Calculations on the ScSe$_{2}$(001) surface [C2/m] (10.4 Å slab) with DFT-HSE06 yield an average distance from each atom to its closest neighbor of 2.524 Å, a vertical distance between the film's topmost and bottommost nuclei of 8.224 Å and a shortest nearest-neighbor distance of 2.374 Å.

Calculations on Sr substituting for Ca in CaPtAs [P-6m2] (with 25% strontium) with rMS-RPBEl yield a density of states within about 0.4 eV of the Fermi energy of 0.456 states/eV per atom.